DFT results

Q: What does optB86b-vdW give for cubic Na₂Ba₆Pd [Fm-3m, No. 225]?
A: The net magnetic moment μ is 0.0 μB/atom.

Q: What does r2SCAN give for tetragonal Hf₂CoCuSn₂ [I-42d, No. 122]?
A: The average volume per atom is 19 Å^3/atom.